Calculated properties

According to ωB97M-V//PBE0-D3(BJ), gaseous ZnF has a spin multiplicity of the ground state of 2.
According to ωB97M-V//ωB97X-D3(BJ), gaseous WOBr2⁻ (anion of: dibromooxotungsten) has a ground-state multiplicity of 2.
At the ωB97M-V//ωB97X-D3(BJ) level, gaseous NiOCl⁻ (anion of: chlorooxonickel) shows a ground-state multiplicity of 3.
According to ωB97M-V//ωB97X-D3(BJ), gaseous FeOBr (name: bromooxoiron) has a ground-state multiplicity of 6.
At the ωB97M-V//ωB97X-D3(BJ) level, gaseous MoMeF⁺ (cation of: fluoro(methyl)molybdenum) shows a ground-state multiplicity of 4.
According to ωB97M-V//ωB97X-D3(BJ), gaseous InCl(NMe3) (name: chloro(trimethylamine)indium) has a ground-state multiplicity of 1.
According to ωB97M-V//ωB97X-D3(BJ), gaseous CoO(OH)⁺ (cation of: hydroxooxocobalt) (remark: a ground state's spin is unsure; spin-contaminated) has a ground-state multiplicity of 4.
At the ωB97M-V//ωB97X-D3(BJ) level, gaseous Cr(acac) (name: (acetylacetonato)chromium) shows a ground-state multiplicity of 6.
At the ωB97M-V//ωB97X-D3(BJ) level, gaseous IrH2F⁻ (anion of: fluorodihydridoiridium) shows a ground-state multiplicity of 2.
At the ωB97M-V//ωB97X-D3(BJ) level, gaseous OsH4⁺ (cation of: osmium tetrahydride) shows a ground-state multiplicity of 2.
At the ωB97M-V//PBE0-D3(BJ) level, gaseous WF5 shows a spin multiplicity of the ground state of 2.
According to ωB97M-V//ωB97X-D3(BJ), gaseous TeOCl⁺ (cation of: chlorooxotellurium) has a ground-state multiplicity of 1.